Computed values

* triclinic Al₄Ga₂P₂SbAs₃ (P1, triclinic): HSE06 (remark: doubtful: it includes the strain energy of another functional's geometry) formation energy referenced to the Cm phases of GaAl₂PAs₂ and GaAl₂PSb₂ 8.026 meV/atom